DFT results

At the DFT-r2SCAN level, trigonal ZnPtSeO6 in P312, trigonal shows a volume of 11 Å³ per atom. At the DFT-PBE level, Fe7ZnC in I-4m2 shows a magnetic moment of 1.7 μB per atom.